Simulation summary

When interstitial Br in rutile GeO2 (space group P42/mnm) (in the lowest form on its migration path) is calculated with r2SCAN (remark: a rival form or path lies close; not checked against measurements), the charge-state -1 relaxation volume, Fermi level pinned to the valence band edge is 25.5 Å^3 and the charge-state -1 relaxation volume, Fermi level pinned to the conduction band edge is 17.2 Å^3.